MACE-MPA-0 (machine-learned potential) predicts that monoclinic Fe2CuCo2Pt4 in C2/m has a G_H of 74.57 GPa, an E_Hill of 198.8 GPa, a maximum zone-centre phonon frequency ω_max of the modelled cell of 205.5 cm⁻¹, a formation energy referenced to the C2/m phases of Fe3Co2Pt4 and Cu3Co2Pt4 of 12.98 meV atom⁻¹, a polycrystalline Poisson's ratio ν (Hill average) of 0.333 and a longitudinal wave speed c_L in a polycrystal of 4.530 km s⁻¹.
PET-MAD-S 1.6 (machine-learned potential) predicts that rhombohedral KNa2YBr6 in R3 has a G_H of 6.30 GPa, an E_Hill of 16.73 GPa, an elastic tensor component C11 of 24.13 GPa, an elastic tensor component C12 of 13.71 GPa, an elastic tensor component C13 of 11.63 GPa and an elastic tensor component C33 of 24.11 GPa.
SevenNet-0 (machine-learned potential) predicts that monoclinic Pb3SnTeSSe2 in C2/m has a G_H of 17.68 GPa, an E_Hill of 46.16 GPa, a maximum zone-centre phonon frequency ω_max of the modelled cell of 177.1 cm⁻¹, a polycrystalline Poisson's ratio ν (Hill average) of 0.306, a longitudinal wave speed c_L in a polycrystal of 2.938 km s⁻¹ and a transverse elastic wave velocity in the polycrystal of 1.555 km s⁻¹.
PET-MAD-S 1.6 (machine-learned potential) predicts that orthorhombic CuSbSF2 in Cmcm has a G_H of 12.53 GPa, an E_Hill of 34.13 GPa, a maximum zone-centre phonon frequency ω_max of the modelled cell of 439.2 cm⁻¹, a polycrystalline Poisson's ratio ν (Hill average) of 0.362, a longitudinal wave speed c_L in a polycrystal of 3.441 km s⁻¹ and a transverse elastic wave velocity in the polycrystal of 1.599 km s⁻¹.
DFT-PBEsol gives orthorhombic Cd4Zn3S7 in Imm2 a G_H of 23.01 GPa, an E_Hill of 62.05 GPa and a polycrystalline Poisson's ratio ν (Hill average) of 0.348.
PET-MAD-S 1.6 (machine-learned potential) gives Rb4In4PoTe3 in Cm a G_H of 13.16 GPa, an E_Hill of 32.54 GPa, a maximum zone-centre phonon frequency ω_max of the modelled cell of 166.2 cm⁻¹, a formation energy referenced to the Cmcm phases of RbInPo and RbInTe of -0.477 meV atom⁻¹, a polycrystalline Poisson's ratio ν (Hill average) of 0.237 and a longitudinal wave speed c_L in a polycrystal of 2.810 km s⁻¹.
PET-OMat-S (machine-learned potential) gives KMgSbBr6 in P312 a G_H of 4.98 GPa, an E_Hill of 13.15 GPa, an elastic tensor component C11 of 26.93 GPa, an elastic tensor component C12 of 14.07 GPa, an elastic tensor component C13 of 8.00 GPa and an elastic tensor component C33 of 11.16 GPa.
SevenNet-0 (machine-learned potential) predicts that orthorhombic FeCoNi6 in Cmcm has a G_H of 64.76 GPa, an E_Hill of 175.7 GPa, a maximum zone-centre phonon frequency ω_max of the modelled cell of 309.1 cm⁻¹, a formation energy referenced to the I4/mmm phases of CoNi3 and FeNi3 of 4.532 meV atom⁻¹, a polycrystalline Poisson's ratio ν (Hill average) of 0.356 and a longitudinal wave speed c_L in a polycrystal of 5.724 km s⁻¹.
PET-OMat-S (machine-learned potential) gives monoclinic Hf8Co4Sn3Sb in Cm a G_H of 39.43 GPa, an E_Hill of 105.9 GPa, a maximum zone-centre phonon frequency ω_max of the modelled cell of 240.7 cm⁻¹, a formation energy referenced to the P21/m phases of Hf2CoSn and Hf2CoSb of 3.346 meV atom⁻¹, a polycrystalline Poisson's ratio ν (Hill average) of 0.343 and a longitudinal wave speed c_L in a polycrystal of 3.814 km s⁻¹.
PET-OMat-S (machine-learned potential) predicts that Ti8Si in I4/mmm has a G_H of 35.16 GPa, an E_Hill of 95.68 GPa, an elastic tensor component C11 of 167.6 GPa, an elastic tensor component C12 of 84.35 GPa, an elastic tensor component C13 of 90.92 GPa and an elastic tensor component C33 of 161.2 GPa.
DFT-PBEsol predicts that ilmenite CdSnO3 in R-3 has a G_H of 45.44 GPa, an E_Hill of 123.4 GPa, an elastic tensor component C11 of 259.7 GPa, an elastic tensor component C12 of 138.2 GPa, an elastic tensor component C13 of 95.35 GPa and an elastic tensor component C33 of 171.7 GPa.
PET-MAD-S 1.6 (machine-learned potential) gives rhombohedral ordered Hf1.5Zr0.5Se3 in R-3 a G_H of 46.47 GPa, an E_Hill of 114.1 GPa, an elastic tensor component C11 of 123.9 GPa, an elastic tensor component C12 of 29.99 GPa, an elastic tensor component C13 of 50.63 GPa and an elastic tensor component C33 of 120.7 GPa.
DFT-PBEsol predicts that monoclinic BaCaNi in P2_1/m has a G_H of 7.44 GPa, an E_Hill of 19.61 GPa, a polycrystalline Poisson's ratio ν (Hill average) of 0.318, a longitudinal wave speed c_L in a polycrystal of 2.651 km s⁻¹, a transverse elastic wave velocity in the polycrystal of 1.370 km s⁻¹ and an elastic-constant Debye temperature T_D of 142.4 K.
MACE-MPA-0 (machine-learned potential) gives Nb6CuAs2 in P-62m (remark: doubtful: the cell is unstable against strain in DFT) a G_H of 52.39 GPa, an E_Hill of 142.9 GPa, an elastic tensor component C11 of 231.2 GPa, an elastic tensor component C12 of 141.6 GPa, an elastic tensor component C13 of 146.9 GPa and an elastic tensor component C33 of 240.8 GPa.
EAM (force field) predicts that Mg2PdAu6 in C2/m has a G_H of 24.73 GPa, an E_Hill of 69.22 GPa, a polycrystalline Poisson's ratio ν (Hill average) of 0.400, a longitudinal wave speed c_L in a polycrystal of 3.236 km s⁻¹, a transverse elastic wave velocity in the polycrystal of 1.323 km s⁻¹ and an elastic-constant Debye temperature T_D of 171.9 K.
MACE-MPA-0 (machine-learned potential) gives tetragonal Zr4MoGa3 in I4/mcm a G_H of 58.76 GPa, an E_Hill of 149.7 GPa, an elastic tensor component C11 of 191.5 GPa, an elastic tensor component C12 of 77.10 GPa, an elastic tensor component C13 of 59.72 GPa and an elastic tensor component C33 of 215.8 GPa.
PET-MAD-S 1.6 (machine-learned potential) predicts that orthorhombic La3Al3Si in Imm2 has a G_H of 26.00 GPa, an E_Hill of 67.27 GPa, a polycrystalline Poisson's ratio ν (Hill average) of 0.294, a longitudinal wave speed c_L in a polycrystal of 4.351 km s⁻¹, a transverse elastic wave velocity in the polycrystal of 2.351 km s⁻¹ and an elastic-constant Debye temperature T_D of 262.0 K.
DFT-r2SCAN gives cubic ordered InSb0.75P0.25 in P-43m a G_H of 23.89 GPa, an E_Hill of 61.40 GPa, a formation energy referenced to the F-43m phases of InP and InSb of 37.28 meV atom⁻¹, a polycrystalline Poisson's ratio ν (Hill average) of 0.285, a hardness (Vickers, empirical estimate) of 3.608 GPa and a longitudinal wave speed c_L in a polycrystal of 3.822 km s⁻¹.
EAM (force field) predicts that tetragonal W4CoCuAl10 in P4/mmm has a G_H of 28.74 GPa, an E_Hill of 79.97 GPa, an elastic tensor component C11 of 143.4 GPa, an elastic tensor component C12 of 131.2 GPa, an elastic tensor component C13 of 104.7 GPa and an elastic tensor component C33 of 142.1 GPa.
SevenNet-0 (machine-learned potential) predicts that triclinic ordered Ca5N2Se1.5S0.5 in P1 has a G_H of 27.32 GPa, an E_Hill of 70.51 GPa, a maximum zone-centre phonon frequency ω_max of the modelled cell of 438.7 cm⁻¹, a formation energy referenced to the C2/m phases of Ca5N2Se2 and Ca5N2S2 of 1.065 meV atom⁻¹, a polycrystalline Poisson's ratio ν (Hill average) of 0.290 and a longitudinal wave speed c_L in a polycrystal of 5.518 km s⁻¹.
PET-OMat-S (machine-learned potential) gives monoclinic ordered PbSn2Zn0.5Hg0.5Se4 in C2/m a G_H of 15.33 GPa, an E_Hill of 41.54 GPa, a maximum zone-centre phonon frequency ω_max of the modelled cell of 147.7 cm⁻¹, a polycrystalline Poisson's ratio ν (Hill average) of 0.355, a longitudinal wave speed c_L in a polycrystal of 3.152 km s⁻¹ and a transverse elastic wave velocity in the polycrystal of 1.494 km s⁻¹.
Stillinger-Weber (force field) gives tetragonal Zn3Se2S in I-4m2 a G_H of 32.29 GPa, an E_Hill of 84.89 GPa, an elastic tensor component C11 of 115.3 GPa, an elastic tensor component C12 of 49.49 GPa, an elastic tensor component C13 of 61.00 GPa and an elastic tensor component C33 of 113.6 GPa.
MACE-MPA-0 (machine-learned potential) predicts that orthorhombic AuRhGeSe4 in Imma has a G_H of 19.07 GPa, an E_Hill of 52.58 GPa, a maximum zone-centre phonon frequency ω_max of the modelled cell of 209.8 cm⁻¹, a polycrystalline Poisson's ratio ν (Hill average) of 0.378, a longitudinal wave speed c_L in a polycrystal of 3.645 km s⁻¹ and a transverse elastic wave velocity in the polycrystal of 1.612 km s⁻¹.
PET-OMat-S (machine-learned potential) gives monoclinic ordered Sn0.25Ge0.25Si3.5C in Pm a G_H of 63.94 GPa, an E_Hill of 157.8 GPa, a maximum zone-centre phonon frequency ω_max of the modelled cell of 732.9 cm⁻¹, a formation energy referenced to the R3m phases of GeSi7C2 and SnSi7C2 of -2.026 meV atom⁻¹, a polycrystalline Poisson's ratio ν (Hill average) of 0.234 and a hardness (Vickers, empirical estimate) of 9.655 GPa.